We ran r2SCAN on CuZn$_{2}$InS$_{4}$ (Pmn2$_{1}$, #31) and found that its V/N is 20.4 A^3/atom.

We ran r2SCAN on Ag$_{2}$BeSiSe$_{4}$ (I$\bar{4}$, #82) and found that its mass density is 5.29 g/cm³, its decomposition energy (negative if stable) is 17 meV/atom and its cohesive energy is 3.52 eV/atom.

When Mg$_{5}$CdS$_{6}$ (C2/m, #12) is calculated with the RPA on the rivals' mixture (on r²SCAN's orbitals), the RPA energy with respect to decomposition products is 26 meV/atom.

We ran r2SCAN on Sn4SbTe3 (R-3m) and found that its width of the energy window where the principal components of Re ε differ in sign is 0.00 eV, its metric chroma (C*) is 4, its L* is 89, its redness (a*) is 3, its yellowness (b*) is -2 and its lowest principal plasma energy is 4.00 eV.

We ran r²SCANh on Hg$_{2}$SnGeP$_{4}$ (I$\bar{4}$, #82) and found that its calculated minimum direct band gap is 0.68 eV, its calculated E$_{g}$ (with SOC) is 0.67 eV, its mass density is 6.28 g/cm³ and its decomposition energy (negative if stable) is 10 meV/atom.

When cubic perovskite BaMoO3 (Pm-3m) (wavelength: 633, thickness: 10) is calculated with PBEsol, the lowest principal plasma energy is 5.51 eV, the principal plasma energy ratio ħω_p,mid/ħω_p,max is 1, the spectral width of the transparent region above the lowest plasmon frequency is 1.12 eV, the R at 633 nm is 85 %, the Q$_{LSP}$ (−ε′/ε″) at 633 nm is 5.44 and the L* is 71.

When Mg(SCN)$_{2}$ (C2/m, #12) is calculated with r2SCAN, the heat of formation is -0.30 eV/atom.

We ran r2SCAN on Ca$_{3}$YIn$_{4}$ (Im$\bar{3}$m, #229) and found that its mass density is 5.01 g/cm³, its decomposition energy (negative if stable) is 5 meV/atom, its cohesive energy is 3.09 eV/atom and its electronic density of states at the Fermi level N(E$_{F}$) is 0.46 per eV per atom.

We ran r²SCAN+D4 on SiTe (R3m, #160) and found that its magnetic moment is 0.00 μ_B/atom.

We ran r2SCAN on cubic SrGeO$_{3}$ (remark: or more) and found that its minimum interband spacing to the next-higher band over near-edge electron states is 5.00 eV and its interband spacing to the next-higher band at the electron band edge is 5.00 eV.

When the (110) surface of Ag$_{3}$CuCl$_{4}$ (Pmn2$_{1}$, #31) is calculated with r²SCAN+rVV10 (remark: perhaps lowered by a distortion), the surface energy per unit area is 0.21 J/m^2.

We ran Boltzmann equation in r²SCAN+rVV10 on KLiZnO$_{2}$ (C2/m, #12) and found that its fractional contribution of intermode tunnelling to κ$_{ph}$ at room temperature from the phonon Boltzmann equation in r2SCAN is 6.16 %, its max-to-min anisotropy ratio of the phonon thermal conductivity at room temperature from r²SCAN BTE calculations is 2.44, its r2SCAN BTE phonon thermal conductivity κ$_{ph}$ in the direction of poorest heat conduction at room temperature is 2.73 W/m·K, its mean relative phonon linewidth at room temperature (BTE, r2SCAN) is 2.71 %, its r2SCAN BTE lattice thermal conductivity at room temperature, averaged over x, y and z is 4.40 W/m·K and its r²SCAN+rVV10 κ$_{l}$,avg at room temperature and grain size d = 50 nm is 3 W/m·K.

When SmMoO$_{4}$Cl (C2/m, #12) is calculated with HSE06, the V/N is 18.2 A^3/atom.

We ran r2SCAN on the (10-11) surface of Li2Sr2Mg15 (R-3m) and found that its surface energy per unit area is 0.69 J/m^2.

When RbPd$_{5}$Sb$_{3}$ (Cmcm, #63) is calculated with r2SCAN, the intraband plasma energy at the r2SCAN level is 2.92 eV, the ρ(300 K) for 8 nm × 8 nm wire from r2SCAN is 53.1 μΩ cm, the electrical resistivity due to phonon scattering at 77 K, calculated with Ziman's formula and the r2SCAN functional is 9.54 μΩ cm, the Drude relaxation time at room temperature (r2SCAN) is 12.3 fs, the phonon-limited temperature coefficient of resistivity α (r2SCAN, 300 K) is 0.346 % per K and the maximum-to-minimum directional resistivity ratio from the r²SCAN functional is 1.80.

We ran r2SCAN on MnNiSi (Pnma) and found that its mean imaginary relative permittivity ε″ due to interband transitions in the 800–2500 nm range is 31.6, its mean absorption cross section per unit volume of a small sphere in water at wavelengths from 700 to 1350 nm is 4.2 μm² per μm³ and its mean absorption cross section per unit volume of a small sphere in water at wavelengths from 400 to 700 nm is 15.1 μm² per μm³.

When CuZn$_{3}$InS$_{5}$ (P1, #1) is calculated with Boltzmann equation in the hybrid HSE06, the coherence (tunnelling) conductivity normalised to total κ$_{L}$ at room temperature (HSE06 + BTE) is 1.94 %, the κ$_{L}$ anisotropy (max/min) at room temperature from the HSE06 phonon BTE is 1.16, the LTC in the most thermally resistive direction at room temperature from the phonon Boltzmann equation at the HSE06 level is 10.79 W/m·K, the mode-averaged phonon linewidth normalized by frequency at room temperature with the HSE06 hybrid functional is 2.3 % and the average κ$_{L}$ at room temperature (HSE06, BTE) is 11.51 W/m·K.

When Ga$_{2}$Ge$_{2}$O$_{7}$ (P2$_{1}$/c, #14) is calculated with HSE06, the calculated minimum direct band gap is 4.48 eV.

We ran r2SCAN on the (201) surface of AcRh$_{2}$Sn$_{2}$ (P4/nmm, #129) and found that its work function is 3.65 eV.

When Sc$_{2}$AgHg (Fm$\bar{3}$m, #225) is calculated with G0W0 from r²SCAN, the excited-electron lifetime at 2 eV from one-shot GW is 2.6 fs, the mean free path for inelastic scattering of 2 eV electrons at the G0W0 level is 0.8 nm, the mean free path for inelastic scattering of 5 eV electrons at the G0W0 level is 0.3 nm, the G0W0 hole lifetime at 2 eV is 2.3 fs and the hot-hole inelastic mean free path λ$_{h}$ at 2 eV from one-shot GW is 2.0 nm.

When rock-salt SrSe is calculated with r²SCAN's bands fitted to HSE06's (with spin-orbit coupling), the HSE06+SOC band gap of the bands used is 2.92 eV.

When LaPd$_{2}$Si (Cmcm, #63) is calculated with r2SCAN, the V/N is 20.1 A^3/atom.

When AsSe$_{2}$ (C2, #5) is calculated with r²SCANh, the magnetic moment is 0.00 μ_B/atom.

We ran r²SCAN, from the optical spectrum on Hf$_{2}$AlC MAX phase (P6$_{3}$/mmc, #194) and found that its conduction-electron plasma energy is 4.32 eV.

When Cu$_{3}$PSe$_{4}$ (I$\bar{4}$2m, #121) is calculated with r2SCAN, the bulk elastic modulus is 72 GPa.

We ran r2SCAN on Hf$_{2}$ZrGeO$_{8}$ (I$\bar{4}$2m, #121) and found that its bulk elastic modulus is 224 GPa.

When TiP-type ZrAs (start: HSE06) is calculated with G0W0 from HSE06 with spin-orbit coupling, the class margin from G₀W₀ quasiparticle energies is 0.03 eV and the E$_{inv}$ (G0W0, negative for inverted bands) is -2.16 eV.

When CaBi$_{2}$Te$_{4}$ (R$\bar{3}$m, #166) is calculated with HSE06+D3, the calculated energy band gap is 1.09 eV.

When Sc2HfN2 (R-3m) is calculated with PBEsol, the mass density is 7.10 g/cm³, the decomposition energy (negative if stable) is 43 meV/atom and the electronic density of states at the Fermi level N(E$_{F}$) is 0.37 per eV per atom.

When scheelite-type LaAsO$_{4}$ is calculated with HSE06, the phonon thermal conductivity in the direction of highest conductivity at room temperature from HSE06 Boltzmann transport calculations is 6.48 W/m·K.

We ran r²SCAN's bands fitted to HSE06's (with spin-orbit coupling) on La2ZnO4 (Pnma) and found that its HSE06+SOC band gap of the bands used is 4.36 eV.

When PdSbSe (P2$_{1}$3, #198) is calculated with PBEsol, the shear modulus of elasticity is 37 GPa and the elastic modulus (E) is 98 GPa.